DFT results

a-InGaZnO$_{4}$ (cooling rate 270 K/ps), Ga atom (bonded to 4 O; 3.63 Å from the defect) at an O vacancy (charge +2; the missing O was bonded to 1 Ga and 2 Zn; nearest metals Ga at 2.0 Å, Ga at 3.0 Å, Zn at 3.0 Å, Zn at 3.0 Å and Ga at 3.1 Å) / HSE06 on r2SCAN geometries (remark: such values missed their lab check; a learned potential made the glass; includes a lasting rearrangement of the glass) / quadrupole coupling C_Q of ⁷¹Ga 13.2 MHz
C (Fd-3m), P on C's site / HSE06 (remark: this method missed its lab check on levels) / zero phonon line (hole capture at charge 0) 4.66 eV / relaxation energy (hole capture at charge 0) 0.09 eV / mean phonon energy (hole capture at charge 0) 107 meV / lower bound on the Huang Rhys factor (hole capture at charge 0) 0.9 / classical barrier to nonradiative capture (hole capture at charge 0) 55.60 eV / emission peak if radiative (hole capture at charge 0) 4.57 eV
gaseous ZnF(NH2)⁻, doublet, anion of: amidofluorozinc / ωB97X-D3(BJ) / Hirshfeld charge on the Zn atom -0.05 e / Hirshfeld charge on the F atom -0.51 e / Hirshfeld charge on the amido ligand -0.44 e / Hirshfeld spin population on the Zn atom 0.82 / Hirshfeld spin population on the F atom 0.05 / Hirshfeld spin population on the amido ligand 0.13
h-boron nitride, Rh replacing B (RhB) / r2SCAN+rVV10 with HSE06 band edges (remark: such peaks were too low in GaN) / emission peak if radiative (hole capture at charge -1) 3.19 eV
bare Ru(0001), reaction HfCl4 → HfCl3* + Cl* at a full inhibitor layer of benzotriazole (bound by benzotriazole → C6H5N3*; 1.9 per nm²), 1.57 nm² cell / r2SCAN+rVV10 / reacting Hf-Cl distance at the transition state 3.31 Å / reacting Cl-Ru distance at the transition state 2.42 Å
vanadium–niobium neutral-atom pair in isolation, lowest electronic state found, relative to the separate atoms / scalar-relativistic Hartree-Fock (remark: not checked against measurements) / interaction energy (0.6 Å apart) 905.5 eV / interaction energy (0.7 Å apart) 531.6 eV / interaction energy (0.8 Å apart) 305.3 eV / interaction energy (0.9 Å apart) 179.5 eV / interaction energy (1 Å apart) 108.2 eV / interaction energy (1.1 Å apart) 66.92 eV
dissociation of adsorbed SiH into adsorbed H and Si on Mo(110) with 10.7 preadsorbed F atoms per nm², 1.12 nm² cell / optB88-vdW//rev-vdW-DF2 (remark: the same calculation in rev-vdW-DF2 missed its lab check on clean surfaces' barriers; the layer rearranges into a higher form than its reference, and a lower one may exist; the layer has a lower arrangement that the search missed; the saddle is mainly another motion than the bond's breaking) / activation barrier from the adsorbed reactant 0.30 eV / reverse activation barrier from the separately adsorbed products 0.42 eV
free-standing Al$_{2}$O$_{3}$(100) (θ parent phase, C2/m, thickness of 4 cation layers), indexed on a 11.8 × 2.9 × 5.6 Å cell, bare / one-shot HSE06 on r2SCAN+rVV10 orbitals and geometries (remark: not checked against measurements; the k-mesh can miss a band edge) / electron affinity (from the bulk band edge, mean of both faces) 1.33 eV
dissociative electron capture by gaseous Ti(SiH$_{3}$)Cl$_{3}$ to form the TiCl$_{3}$⁻ anion and neutral SiH$_{3}$ / ωB97M-V//ωB97X-D3(BJ) (remark: not checked against measurements; unsure, as CCSD(T) disagrees) / thermochemical threshold energy at 0 K -0.58 eV
amorphous SiO2 with 4.1 Si-CH3 per nm², Br atom (bonded to Hf; one of 4 alike) of intact adsorbed HfBr4, coverage 0.69 per nm² / r2SCAN ΔSCF on r2SCAN+rVV10 geometries (remark: its lab check passed, but had no case like this; one small patch, and a learned potential made the glass) / core-level Br 3d5/2 binding energy (from the vacuum level of the adsorbate-free surface, calibrated to one measured line) 73.43 eV
an interstitial O2 molecule in amorphous In-Ga-Zn oxide (In:Ga:Zn = 4:2:3), at a site beside a void where it rests at charge 0 as a triplet O2 molecule, with O bonded to In at 2.51 Å, In at 2.64 Å, and O bonded to no metal / HSE06 (relaxed in HSE06) (remark: a learned potential made the glass; not checked against measurements, and a related check on crystals missed; one site in one model) / transition level below conduction band (0/-2) 0.48 eV / transition level below conduction band (0/-1) 0.73 eV / transition level below conduction band (-1/-2) 0.22 eV
reaction Co(CH3C(O)CHC(CH2)O)(acac)* → Co(acac)* + CH3C(O)CHC(CH2)O* on Si-terminated CoSi2(111), acac: acetylacetonate / harmonic transition-state theory on r2SCAN+rVV10//rev-vdW-DF2 (remark: the same calculation in rev-vdW-DF2 missed its lab check on barriers; the barrier may be too low, as DFT didn't follow the whole path; the barrier may be far too high, as the path may not begin at the reactant's lowest pose) / log10 of the forward rate constant in s⁻¹ (200 °C) 11.6 / log10 of the forward rate constant in s⁻¹ (300 °C) 11.9 / log10 of the forward rate constant in s⁻¹ (400 °C) 12.1 / log10 of the backward rate constant in s⁻¹ (300 °C, per site at unit coverages) 5.9